First-principles data

formula	case	theory	E_vac − E_CBM [eV]
Ga4 S1 Se3	nanosheet	HSE06@PBE	3.41